When substitutional Mg on the Al site in θ-Al2O3 (space group C2/m, No. 12) (charge 0, spin 1/2, on the Al site with 6 O at a mean 1.93 Å, about C1 symmetry, nucleus: Mg with 6 O at 1.96 to 2.12 Å, part of the defect, 2.12 Å from the atom with the most spin) is calculated with DD-PBE0 on HSE06 geometries (remark: HSE06, which gave the structure, may spread the hole too far), the quadrupole coupling eQVzz/h of ²⁵Mg is 8.15 MHz and the net spin on the atom (in its Voronoi cell) is -0.004 electrons.
When Mg on Si's site in 3C-SiC (space group F-43m) (3C polytype, charge +1, spin 3/2, about Td symmetry, nucleus: Mg with 4 C at 2.13 Å, part of the defect, 2.13 Å from the atom with the most spin) is calculated with PBEsol on HSE06 geometries, the quadrupole coupling eQVzz/h of ²⁵Mg is 0.00 MHz and the net spin on the atom (in its Voronoi cell) is 0.134 electrons.
When a defect pair of substitutional Ti on the Mg site and substitutional N on the O site in rocksalt MgO (charge +2, spin 1/2, about C2v symmetry, nucleus: Mg with 5 O at 2.03 to 2.17 Å and 1 N at 2.18 Å, 2.18 Å from the atom with the most spin, mean of 4 alike) is calculated with r2SCAN on HSE06 geometries, the quadrupole coupling eQVzz/h of ²⁵Mg is 2.25 MHz and the net spin on the atom (in its Voronoi cell) is 0.010 electrons.
When a defect pair of substitutional Mn on the Ga site and substitutional Mg on the Ga site in alpha-GaN (charge -1, spin 2, about Cs symmetry, nucleus: Mg with 4 N at 2.03 to 2.09 Å, part of the defect, 3.13 Å from the atom with the most spin) is calculated with r2SCAN on HSE06 geometries (remark: the sign means little, as η is near 1), the quadrupole coupling eQVzz/h of ²⁵Mg is -3.16 MHz.
When a defect pair of substitutional W on the Hf site and substitutional Mg on the Hf site in monoclinic HfO2 (charge +1, spin 1/2, about C1 symmetry, nucleus: Mg with 7 O at 2.01 to 2.41 Å, part of the defect, 2.16 Å from the atom with the most spin) is calculated with PBEsol on HSE06 geometries (remark: this charge is never the stable one), the quadrupole coupling eQVzz/h of ²⁵Mg is 4.51 MHz and the net spin on the atom (in its Voronoi cell) is -0.003 electrons.
When a defect pair of substitutional Mg on the Al site and substitutional Ga on the Al site in wurtzite AlN (space group P6_3mc, No. 186) (charge 0, spin 1/2, about Cs symmetry, nucleus: Mg with 4 N at 1.99 to 2.24 Å, part of the defect, 2.24 Å from the atom with the most spin) is calculated with PBEsol on HSE06 geometries, the quadrupole coupling eQVzz/h of ²⁵Mg is 17.5 MHz and the net spin on the atom (in its Voronoi cell) is 0.018 electrons.
We ran r2SCAN on HSE06 geometries on Mg on Zr's site next to a vacancy of O in monoclinic ZrO2 (space group P21/c) (charge +1, spin 1/2, on the O site with 3 Zr at a mean 2.09 Å, about C1 symmetry, nucleus: Mg with 6 O at 2.06 to 2.19 Å, part of the defect, 2.19 Å from the atom with the most spin) (remark: this charge is never the stable one) and found that its quadrupole coupling eQVzz/h of ²⁵Mg is -8.14 MHz and its net spin on the atom (in its Voronoi cell) is -0.003 electrons.
When a defect pair of substitutional W on the In site and substitutional Mg on the Zn site in indium gallium zinc oxide (InGaZnO4) (space group P2/m, No. 10) (Ga and Zn ordered in rows, charge +2, spin 1/2, on the In site with 6 O at a mean 2.19 Å, about C1 symmetry, nucleus: Mg with 5 O at 1.95 to 2.18 Å, part of the defect, 3.6 Å from the atom with the most spin) is calculated with DD-PBE0 on HSE06 geometries (remark: sensitive to the k-mesh), the quadrupole coupling eQVzz/h of ²⁵Mg is 5.84 MHz and the net spin on the atom (in its Voronoi cell) is 0.000 electrons.